DFT results

At the r²SCAN level, Zn₂Si₂As₃P (C2, monoclinic) (calculated at 300 K) shows a median mean free path of heat carriers of 310 nm, a median group velocity of heat-carrying phonons of 3.1 km/s and a κ-weighted median phonon relaxation time of 94 ps.

According to r2SCAN+U+rVV10, ferrous hydrazinium sulfate (Fe(N₂H₅)₂(SO₄)₂) (P1̄, triclinic) has a square root of the per-axis mean-square displacement (MSD) of Fe at 0 K of 0.046 Å, a square root of the per-axis mean-square displacement (MSD) of N at 0 K of 0.065 Å, a square root of the per-axis mean-square displacement (MSD) of H at 0 K of 0.137 Å, a square root of the per-axis mean-square displacement (MSD) of S at 0 K of 0.045 Å and a square root of the per-axis mean-square displacement (MSD) of O at 0 K of 0.066 Å.

According to r2SCAN+U, In2WO4 (P-3m1) has a bulk modulus of elasticity of 26 GPa.

At the r2SCAN + SOC level, electrons in KAs₄O₆I (P6/mmm, hexagonal) shows a thermopower at 900 K for a doping level of 1e+18 cm⁻³ of -684 uV/K, a thermopower at 900 K for a doping level of 1e+19 cm⁻³ of -486 uV/K, a thermopower at 900 K for a doping level of 1e+20 cm⁻³ of -292 uV/K and a thermopower at 900 K for a doping level of 1e+21 cm⁻³ of -123 uV/K.

According to r²SCAN, yttrium molybdate (Y₂Mo₃O₁₂) (Pba2, orthorhombic) has a specific heat at constant volume at 298 K of 0.482 J/(g K).

According to r²SCAN, VBaO₃Cl (Pnma, orthorhombic) has an average vibrational frequency of the barium atoms of 89 cm-1, an average vibrational frequency of the vanadium atoms of 372 cm-1, an average vibrational frequency of the oxygen atoms of 437 cm-1 and an average vibrational frequency of the chlorine atoms of 159 cm-1.

At the HSE06 + SOC level, holes in ramsdellite-type titanium(IV) oxide shows a maximum power factor divided by relaxation time at room temperature with a Seebeck coefficient magnitude of at least 100 μV/K of 10 ×10¹⁰ W/(m K² s).

According to r2SCAN+rVV10, Ba2OS (Pmn21) has an average vibrational frequency of the barium atoms of 93 cm-1, an average vibrational frequency of the oxygen atoms of 235 cm-1 and an average vibrational frequency of the sulfur atoms of 190 cm-1.

At the r2SCAN + SOC level, GeIrTe (P2₁/c, monoclinic) (remark: The undoped crystal's own electrons and holes change the coefficient by 10 μV/K or more up to 10¹⁸ per cm³ at 900 K, and the second set's often at heavier doping and lower temperature too. Those values hang on the gap, and on giving electrons and holes the same relaxation time. r2SCAN usually makes a gap too narrow. HSE06 gives these bands a gap of 1.32 eV) shows a thermoelectric power of the undoped crystal along its lowest-resistivity direction at 600 K of 493 uV/K, a thermoelectric power of the undoped crystal along its lowest-resistivity direction at 900 K of 342 uV/K, an undoped Seebeck coefficient along the second-best conducting direction at 600 K of 26 uV/K, an undoped Seebeck coefficient along the second-best conducting direction at 900 K of 43 uV/K, an undoped Seebeck coefficient along the third-best conducting direction at 600 K of -368 uV/K and an undoped Seebeck coefficient along the third-best conducting direction at 900 K of -175 uV/K.

According to r2SCAN+rVV10, Bi₃Se₄ (R3̄m, rhombohedral) (remark: without LO-TO splitting) has a maximum zone-center phonon frequency (no LO-TO splitting) of 159 cm-1.

According to r²SCAN, BaYAgO3 (P21/m) (at 600 K) has a κ_L along a in a single 100 nm grain of 1.2 W/(m K), a phonon thermal conductivity in the b direction inside one 100 nm grain of 1.6 W/(m K) and a grain-interior phonon thermal conductivity parallel to c at 100 nm grain size of 1.3 W/(m K).

According to r²SCAN, Al₄Sr₉Ba₃O₁₆F₄ (P422, tetragonal) has a static dielectric constant κ of 14.7.